compound  symmetry  system  functional  remark  energy relative to the P1 ordering with 54% unlike pairs [meV atom⁻¹]
SrAs2Se3S  P1  P1-ordered, unlike-pair fraction 41%  HSE06  -  6.329
Si4AsN3O2  Cc  P1-ordered, unlike-pair fraction 31%  SCAN  doubtful: it includes the strain energy of another functional's geometry  -65.09